According to HSE06, a (010) slab of ordered In₀.₂Ga₀.₄Al₀.₄As (space group Cm, monoclinic) (8.2 Å slab) has an electron affinity of 3.79 eV. At the PBEsol level, a neutral Te-site vacancy in ordered GeTe₀.₂₅Se₀.₇₅ (space group R3m, rhombohedral) (supercell of 32 atoms) shows a mean outward shift of the defect site's first shell of neighbours of -0.180 Å and a largest shift of a host atom of 0.465 Å. At the PBE level, ordered PtGe₀.₅Si₀.₅ (space group Pmc2₁, orthorhombic) shows a volume of 16.2 Å³/atom. According to PBE+D3(BJ), a (001) slab of BiSb (bismuth antimonide) (space group P2/m, monoclinic) (6.4 Å slab) (remark: doubtful: the k-points may have missed a band edge, or a crossing of bands) has an electron affinity of 3.42 eV. According to r²SCAN, a (010) slab of ordered Cd₀.₅Zn₀.₅O (space group Pmn2₁, orthorhombic) (12.2 Å slab) has a surface energy of 2.33 J/m2. According to PBE, the (110) surface of Cd2V2O7 (space group C2/m) (5.5 Å film) has a surface energy of 0.37 J/m2. At the HSE06@PBE level, a (112̄0) slab of ferroelectric lithium tantalate (7.7 Å slab) shows a computed band gap of 4.94 eV. In the lab, bulk LiTaO3 (R3c) shows a band gap of 4.6 eV. According to r²SCAN, the (11-20) surface of In2PAs (space group R3m) (6.3 Å film) has a computed band gap of 0.83 eV. At the r²SCAN level, WGeSi (space group Cmmm, orthorhombic) shows a density of states within about 0.2 eV of the Fermi level of 0.132 states/eV per atom. At the PET-OMat-S (machine-learned potential) level, ruthenium cobalt nickel silicide (RuCoNi₂Si₈) (space group R3̄m, rhombohedral) shows a shear modulus (Hill average) of 37.72 GPa, a Young's modulus (Hill average) of 104.5 GPa, an elastic constant C11 of 195.5 GPa, an elastic constant C12 of 124.4 GPa, an elastic constant C13 of 125.2 GPa and an elastic constant C33 of 224.4 GPa. According to vdW-DF, an ultrathin sheet of InTe (indium monotelluride) (space group R3m, rhombohedral) (1L nanosheet) has a hole mass (harmonic mean over directions) of 2.252 m_e. At the PBE level, a (100) slab of titanium platinum silicide (TiPtSi₂) (space group Pmn2₁, orthorhombic) (8.1 Å slab) shows a work function of 4.40 eV. At the r²SCAN level, an ultrathin sheet of Al₃In₂GaTe₃Se₃ shows an energy of mixing from In5GaTe3Se3 and Al5GaTe3Se3 as such sheets of -16.03 meV/atom. According to LAK, a (010) slab of thallium tantalum sulfide (TlTaS₃) (space group Pnma, orthorhombic) (3.5 Å slab) (remark: doubtful: it includes the strain energy of another functional's geometry) has a surface energy of 0.19 J/m2. At the PBE level, a Bi-for-Se substitution in CaY₂Te₂Se₂ (space group P2/m, monoclinic) (substituted fraction x = 1/8) shows a net spin moment of the cell of 1 μB and a largest spin moment on one atom of 0.636 μB. According to PBE0@PBE, a (101̄0) slab of indium aluminum oxide (InAlO₃) (space group P6₃/mmc, hexagonal) (8.5 Å slab) has a computed smallest direct gap of 3.879 eV.